Computed values

Compound; Symmetry; Case; Functional; Remark; Result
La3CuS5; Pnma; neutral S vacancy, under sulfur-rich conditions; r²SCAN; -; formation energy 3.36 eV
lanthanum sulfide; I-42d; -; r²SCAN; -; "mean surface energy of the equilibrium shape 0.72 J/m²; share of the equilibrium shape on its main form of face 36 %; flatness of the equilibrium shape 1.03; elongation of the equilibrium shape 1; sphericity of the equilibrium shape 0.96; formation energy of a 5 nm particle -2.356 eV per atom"
La3Bi5O8I4Cl4; Pmm2; -; r2SCAN+rVV10; -; "shear modulus 27 GPa; Young's modulus 67 GPa"
NaAgNi2V2O8; P2_1/m; -; r2SCAN+rVV10; -; volume 12.4 Å³ per atom
MgCd4O5; I4/m; -; DD-RSH-CAM with spin-orbit coupling; -; calculated excess of the least direct gap over the band gap by DD-RSH-CAM 1.23 eV
TiCuAg2; Pmmn; -; r²SCAN; -; formation energy 0.08 eV per atom
Ra5BiSc2O7; P4/mmm; -; r²SCAN; -; formation energy -2.83 eV per atom
Sr3Ir5Te13; C2/m; -; PBEsol; -; formation energy -0.61 eV per atom
Pa2CuAu3; Fmmm; -; r²SCAN; the magnetic order is undecided; magnetic moment 0.00 μB per atom
NbPt; P4/mmm; -; r²SCAN; -; formation energy -0.71 eV per atom
iridium disulfide(0001); P-3m1; -; r²SCAN; -; work function 5.76 eV
ordered In1.5Ga0.5S3; I4_1/amd; -; r²SCAN; -; "shear modulus 27 GPa; Young's modulus 70 GPa"
Sc3Nb3Os8Sn2; Pm-3m; -; r2SCAN+rVV10; -; volume 16.1 Å³ per atom
LiMg4Zn2AlO8; I4/mmm; -; r2SCAN+rVV10; -; volume 9.1 Å³ per atom
Hf3TiN; C2/m; -; r²SCAN; -; volume 17.6 Å³ per atom
BiAu3O6; R3m; -; r²SCAN; -; "density 9.06 g/cm³; energy above competing phases 87 meV/atom; cohesive energy 3.33 eV/atom"
Y6Ni2Sn; Immm; -; r²SCAN; -; "density 5.50 g/cm³; energy above competing phases 35 meV/atom; cohesive energy 4.55 eV/atom; states at Fermi level 0.76 per eV per atom"
SrHf12C3N12; C2/m; -; r²SCAN; -; "density 10.48 g/cm³; cohesive energy 7.35 eV/atom; states at Fermi level 0.089 per eV per atom"
Ga2SiTe; I-42d; -; r2SCAN+rVV10; -; bulk modulus 59 GPa
La2PtO4; I4/mmm; -; HSE06; -; calculated band gap 0.76 eV
LiZnBeAlS4; I-4; -; r²SCAN; -; volume 18.1 Å³ per atom
LaPt4Hg(110); F-43m; -; LDA; -; work function 4.64 eV
6H-Ba3NiRu2O9; -; -; HSE06; -; calculated band gap 2.49 eV
SrRu2Al2B; P4/mmm; -; r²SCAN; -; "shear modulus 85 GPa; Young's modulus 204 GPa"
FeAl3O6; R3; -; HSE06; -; formation energy -2.77 eV per atom
TlCaN; P4/nmm; -; r²SCAN; -; magnetic moment 0.00 μB per atom
Ca2La3N4; C2/m; -; r²SCAN; -; calculated band gap 0.00 eV
smirnite (Bi2O2(TeO3)); -; -; r2SCAN+rVV10; -; magnetic moment 0.00 μB per atom
Cs2MgI2Cl2; I4/mmm; -; HSE06; -; calculated band gap 4.50 eV
Mg3Pt6HgGa2; P3; -; r²SCAN; -; magnetic moment 0.00 μB per atom
MgBe12C5N2; I-4m2; -; r2SCAN+rVV10; -; calculated band gap 1.88 eV
Cu13O7(001); P-1; -; r2SCAN+U; -; work function 6.07 eV